Compound; Symmetry; Functional; States at the Fermi level per eV per atom of its element (Mo 4d); States at the Fermi level per eV per atom of its element (Ga 4s); States at the Fermi level per eV per atom of its element (Ga 4p); States at the Fermi level per eV per atom of its element (Al 3p)
Mo2Ga4Al3; C2/m; r2SCAN; 0.88; 0.072; 0.14; 0.18